First-principles data

formula  symmetry  case  functional  remark  result  lab value
FeZn6Ga6  C2/m  -  r²SCAN  -  density of states within about 0.4 eV of the Fermi energy 0.375 states/eV per atom; degree of spin polarisation around EF -23.69 %; maximum site-projected spin moment 1.956 Bohr magnetons  -
Ti5Al  Cmmm  -0.8% biaxial strain in the (001) plane  PET-MAD-S 1.6 (machine-learned potential)  -  strain energy per atom 0.930 meV atom⁻¹; average in-plane stress (σxx + σyy)/2 (tensile > 0) -1.046 GPa  -
TcPt3O6  No. 65  -  GGA-PBEsol  without LO-TO splitting  ω_max(Γ) 672 cm-1  -
Nb4ZnAlC2  No. 187  -  GGA-PBEsol  -  computed VBM–CBM gap 0.00 eV  -
Pt2Zr2MoWS12  C2  -  rev-vdW-DF2  -  V/N 20.2 A^3/atom  -
C6H5FN2  P-1  at 4.5 GPa  r2SCAN+D4  doubtful  mh* (harmonic average over directions) 3.474 m_e  -
HfSn2S2Se4  P3m1  -  r2SCAN+D3(BJ)  -  conduction-band effective mass 0.44 m_e  -
Pb2ZrSnO6  No. 25  under biaxial strain of +2% in the (001) plane, other dimensions fixed  AM05  -  computed VBM–CBM gap 2.60 eV  -
HfNiAgAl  No. 216  lattice fixed to that of TiNiAgAl  r²SCAN  -  avg. NN distance rNN 2.650 Å; average of the 8 shortest interatomic distances from the Hf site 2.650 Å  -
Ti2CoAg  I4/mmm  -  PET-OMat-S (machine-learned potential)  -  elastic stiffness constant C44 60.38 GPa; polycrystalline Poisson's ratio ν (Hill average) 0.345; vL (polycrystal) 4.889 km s⁻¹; transverse sound velocity vt of the polycrystalline aggregate 2.377 km s⁻¹; Debye temperature ΘD from the average sound velocity 319.3 K  -
MnFeHfGe2  No. 119  -  GGA-PBEsol  -  density of states within about 0.2 eV of the Fermi energy 0.620 states/eV per atom; degree of spin polarisation around EF -32.29 %; maximum site-projected spin moment 2.275 Bohr magnetons; local orbital moment on the most magnetic species 0.027 Bohr magnetons; Hill-averaged shear modulus GH 64.12 GPa; E_Hill 170.7 GPa  -
NbNi2  P63/mmc  -2% biaxial strain in the (0001) plane  r²SCAN  -  density of states within about 0.4 eV of the Fermi energy 1.274 states/eV per atom; strain energy per atom 14.54 meV atom⁻¹; average in-plane stress (σxx + σyy)/2 (tensile > 0) -9.206 GPa  -
ordered In0.25Ga0.25Al0.5N  No. 12  -  LDA  -  computed smallest valence-to-conduction band gap at the same k-point 2.051 eV  -
anatase (titanium dioxide)  -  strained +1.12% in shear between [001] and [100]  r²SCAN  -  conduction-band effective mass 0.63 m_e  unstrained TiO2 (anatase, I41/amd): electron mass 1 m_e (smallest effective mass, slightly oxygen-deficient)
Pd2AuTe6  P-31m  -  PBEsol+DMFT  -  maximum long-time d-shell magnetic moment in the paramagnetic phase 0.044 Bohr magnetons; instantaneous d-shell moment (maximum over sites) 0.811 Bohr magnetons; effective mass enhancement 1.016  -
V2TiReS8  Pm  -  PBEsol+DMFT  -  maximum long-time d-shell magnetic moment in the paramagnetic phase 0.275 Bohr magnetons; instantaneous d-shell moment (maximum over sites) 1.785 Bohr magnetons; effective mass enhancement 1.161  -
NiPtRu6  No. 129  -  SevenNet-0 (machine-learned potential)  -  formation energy 0.05 eV/atom  -
Mo4CoRh  F-43m  -  LDA  doubtful: it includes the strain energy of another functional's geometry  formation energy 0.47 eV/atom  -
ordered Hf0.5Zr0.5Ag4  No. 12  -  PET-MAD-S 1.6 (machine-learned potential)  -  wavenumber of the lowest-lying optical phonon at the Brillouin zone centre (negative if imaginary) 61.48 cm-1  -
Na2PtS2  No. 71  uniaxial strain ∥ [010]: +1.6%  DD-r2SCANH  -  computed VBM–CBM gap 2.04 eV  -
YI3O9  No. 14  -  r²SCAN  -  Debye temperature ΘD from the average sound velocity 289.5 K  -
YAlPAs  No. 8  -  GGA-PBEsol  -  optical absorption threshold at 10 per micron 1.320 eV; R at 589 nm 45.38 %; 589 nm refractive index 4.545; extinction coefficient k at 589 nm 1.592; 193 nm refractive index 1.366; extinction coefficient k at 193 nm 2.401  -
LiH3O2  No. 12  under biaxial strain of +1.5% in the (001) plane, other dimensions fixed  HSE06+D3  doubtful  mh* (harmonic average over directions) 3.584 m_e  -
stannite Cu2HgSiTe4  -  uniaxially strained by +2% along [100], zero transverse strain  TASK  -  computed VBM–CBM gap 0.49 eV  -